Calculations on Si at a symmetric tilt GB (Σ11, GB plane (332), rotation axis [1-10]) in W (bcc) (substituting for W, 1.06 solute atoms per nm²) with PBEsol+SOC + Landauer transport (remark: the same calculation in r2SCAN missed its lab check on pure metals' clean boundaries; may not be converged) yield a ΔγGB (specific resistance change from the clean GB) of -0.38 fΩ m², a RA of 1.58 fΩ m², a mean reflection coefficient for electrons of 55.5 % and an area-normalized Landauer conductance of 0.3503 ×10¹⁵ S/m².

With r²SCAN + Landauer transport, we obtain for the F-decorated Σ5(001) twist GB in fcc-Cu (substituting for Cu, 3.13 solute atoms per nm²) (remark: this method missed its lab check on pure metals' clean boundaries; the solute changed the boundary's structure; may not be converged) a ΔγGB (specific resistance change from the clean GB) of 0.296 fΩ m², a RA of 0.454 fΩ m², a mean reflection coefficient for electrons of 33.4 % and an area-normalized Landauer conductance of 0.7358 ×10¹⁵ S/m².